{"compound": "amorphous InGaZnO4", "system": "In atom (bonded to 6 O; 3.58 Å from the defect) at an O vacancy holding one H (charge +1; as H on metal; the missing O was bonded to 1 In, 2 Ga and 1 Zn; nearest metals Zn at 2.0 Å, Ga at 2.2 Å, In at 2.3 Å, Zn at 3.3 Å and Ga at 3.4 Å)", "method": "DFT (r2SCAN)", "remark": "such values missed their lab check, which had only other elements; a learned potential made the glass; includes a lasting rearrangement of the glass", "C_Q (e²qQ/h) of ¹¹⁵In [MHz]": -224, "asymmetry ηQ of the quadrupole coupling tensor": 0.49}